HSE06 predicts that cubic Co₂AuTe₄ in No. 227 has a bandgap calculated with spin–orbit coupling (SOC) of 0.00 eV. r²SCAN predicts that orthorhombic Ni₂IrSi in No. 69 has a mean atomic volume of 11.7 Å³ per atom. r²SCAN gives Hf6ZnBi2 in P-62m a N(E_F) including spin-orbit coupling of 0.42 per eV per atom. r²SCAN gives orthorhombic Ta₆VMn₅ in No. 65 a D(E_F) of 0.39 per eV per atom. r²SCAN predicts that Ca3Au4Al4 in Immm has a modulus of rigidity (G) of 31.6 GPa, a Young's modulus (Y) of 84.0 GPa, a Poisson's ratio σ of 0.33, a density of 7.48 g cm⁻³, a bulk modulus of elasticity of 81.9 GPa and a universal elastic anisotropy (A_U) of 1.3. r2SCAN+rVV10 predicts that tetragonal K₂PbI₂F₂ in No. 139 has a shortest Pb–F bond length of 2.41 Å, a shortest Pb–I bond length of 3.19 Å and a shortest K–F bond length of 3.21 Å. r²SCAN gives UPb in I41/amd a largest local spin moment inside an integration sphere of 2.79 μB. r²SCAN predicts that CaSc2Ni3 in P4/mmm has a D(E_F) of 0.63 per eV per atom. r²SCAN gives monoclinic La₃Ge₂Si₄ in No. 12 a Re(ε) at 633 nm of -9.4 and an imaginary part of the dielectric constant at a wavelength of 633 nm of 17. r²SCAN gives triclinic Rb₂Cr₂UO₁₀ in No. 2 an electron effective mass m_n* (density of states) of 27 m_0, an effective density of states at the conduction band edge at 300 K of 3.4e+21 cm^-3, a spacing of the two lowest CBs of 0.00 eV, a hole density-of-states effective mass of 15 m_0, a hole effective density of states (Nv) at 300 K of 1.4e+21 cm^-3 and an energy separation between the two highest valence bands of 0.03 eV. r²SCAN predicts that orthorhombic Ca₂PdIn₃ in No. 25 has a free-carrier plasma energy without interband screening of 5.18 eV, a smallest principal Drude plasma energy ħω_p of 3.84 eV, a lowest plasmon energy of 10.89 eV, a LSPR quality factor −ε′/ε″ (λ = 633 nm) of 0.29, a percentage of solar radiation absorbed by an opaque slab of 37 % and a luminous transmittance T_lum for a 10 nm thin film of 28 %. r2SCAN+U gives rhombohedral Ni₃Sn₂V(PO₄)₆ in No. 146 an average volume of nickel atoms by Bader partitioning of 8.8 Å^3, an average volume of tin atoms by Bader partitioning of 11.0 Å^3, an average volume of vanadium atoms by Bader partitioning of 7.1 Å^3, an average volume of phosphorus atoms by Bader partitioning of 2.9 Å^3 and an average volume of oxygen atoms by Bader partitioning of 14.8 Å^3.